DFT results

formula	case	method	remark	solution energy (taking up rutile SnO2 and giving off monoclinic ZrO2) [eV per Sn]	doping-induced change in the vacuum level difference (dopant-side surface minus opposite surface) [eV]
free-standing (100) slab of polar orthorhombic (Pca21) ZrO<sub>2</sub> with 6 cation layers	P along c, 1×2 supercell, clean faces, 1 Sn_Zr per 51 Å² cell, dopants in the subsurface cation layer	PBEsol on r2SCAN+rVV10 geometries	not checked against measurements	0.181	0.18